DFT results

## cubic Ca₆RuO₈ in Fm3̄m
r2SCAN results
net magnetic moment: 0.0 μB per atom

## Rb2PdP2 in Cmcm
HSE06 results
net magnetic moment: 0.0 μB per atom

## ScHf6N8 in Fm-3m
r2SCAN results
net magnetic moment: 0.0 μB per atom

## tetragonal Sr₃AlO₄F in I4/mcm
r2SCAN+rVV10 results
net magnetic moment: 0.0 μB per atom

## rhombohedral YSc(BO₃)₂ in R3̄
HSE06 results
net magnetic moment: 0.0 μB per atom

## hexagonal Tl₃Pb in P6₃/mmc
r2SCAN results
net magnetic moment: 0.0 μB per atom

## monoclinic Ge₂AsTe₄ in C2/m
r2SCAN+rVV10 results
net magnetic moment: 0.0 μB per atom

## tetragonal Fe₃Pd₄Cu in P4/mmm
r2SCAN results
net magnetic moment: 1.3 μB per atom

## orthorhombic KSi₃As₃ in Pbam
r2SCAN results
net magnetic moment: 0.0 μB per atom

## rhombohedral NbTeSe in R3m
vdW-DF3-opt2 results
net magnetic moment: 0.0 μB per atom

## tetragonal CuCd₂InS₄ in I4̄2m
PBEsol results
net magnetic moment: 0.0 μB per atom

## hexagonal Ra₂Mn₂Bi₂O in P6₃/mmc
r2SCAN+rVV10 results
net magnetic moment: 0.0 μB per atom

## monoclinic Sr₂Ti₃O₈ in C2/m
HSEsol results
net magnetic moment: 0.0 μB per atom

## ullmannite-type PdSbS in P2₁3
r2SCAN+rVV10 results
net magnetic moment: 0.0 μB per atom

## monoclinic MgNiAs₂O₇ in P2₁/c
r2SCAN+U results
net magnetic moment: 0.0 μB per atom

## orthorhombic Mg₂TiO₂(BO₃) in Pbam
r2SCAN results
net magnetic moment: 0.0 μB per atom

## tetragonal ScPtCu₂ in I4/mmm
r2SCAN results
net magnetic moment: 0.0 μB per atom

## tetragonal Pd₄Au₅ in I4/mmm
r2SCAN results
net magnetic moment: 0.0 μB per atom

## orthorhombic ScInTe₃ in Cmc2₁
r2SCAN+rVV10 results
net magnetic moment: 0.0 μB per atom

## W3Al2C in P4132
r2SCAN results
net magnetic moment: 0.0 μB per atom

## CdF2 in P42/mnm
r2SCAN0 results
net magnetic moment: 0.0 μB per atom

## triclinic NiNbO₃ in P1̄
r2SCAN+U results
net magnetic moment: 0.0 μB per atom

## hexagonal MgZr₃C₂ in P6₃/mmc
r2SCAN results
net magnetic moment: 0.0 μB per atom

## rhombohedral Zn₄SeS₃ in R3m
HSE06 results
net magnetic moment: 0.0 μB per atom